Calculated properties

fluorinated m-HfO2 (001) bearing 7.6 bridge-bonded F per nm², recoil ejection of O from the surface, kick 50° from the outward normal at a random open azimuth to the O atom with 2 O-Hf bonds to the surface, 0.21 Å below the highest atom, 1.06 nm² cell at 0 K by PBEsol on r2SCAN geometries (remark: not checked against measurements) => frozen-atom removal energy (to take neutral O far away with every atom frozen) 10.14 eV